DFT results

1. Na₂TlLaI₆ in R3: r2SCAN+rVV10 heat of formation -1.39 eV atom⁻¹
2. Zr₂Ag₂Zn₁₅ in R3̄m: r2SCAN heat of formation -0.18 eV atom⁻¹
3. Ca₂LaCu₆ in P6/mmm: r2SCAN heat of formation -0.11 eV atom⁻¹
4. C₁₃H₉ClF₅N in Pc: r2SCAN+rVV10 heat of formation -0.41 eV atom⁻¹